Simulation summary

formula & functional & remark & Mn–V pair migration energy along [1-210] (Ru sites) [eV] & Mn–V pair migration energy along [10-1-1] (Ru sites) [eV] & diffusion barrier of the Mn interstitial or interstitialcy along [1-210] [eV] \\
\hline
Mn diffusion along the [1-210] symmetric tilt boundary with a (10-12) boundary plane in hcp Ru & RPBE & the same calculation in r2SCAN missed its lab check & 2.22 & 2.51 & 0.67 \\